{"formula": "LiGeSe2", "sg": "P-1, No. 2", "xc": "r²SCAN", "net magnetic moment [μB/atom]": 0.00}
{"formula": "interface of Si0.625Ge0.34375Sn0.03125 with Sn0.09375Si0.90625, pseudomorphic on Si(001)", "xc": "HSE06+SOC", "electron barrier from the first layer into the second [eV]": -0.133, "hole barrier from the first layer into the second [eV]": 0.0734, "theoretical first layer's gap [eV]": 0.753, "theoretical second layer's gap [eV]": 0.693}
{"formula": "ZrGe (110) [Pnma] on a TaN (100) [Fm-3m] substrate", "xc": "r2SCAN+rVV10", "work of separation [J/m²]": 2.01, "shortest distance across [Å]": 2.17, "contact potential [eV]": 0.678}
{"formula": "I-42d ZnGeAs2(100) on Fd-3m Ge(100), fit 2", "xc": "r2SCAN+rVV10", "shortest distance across [Å]": 2.46}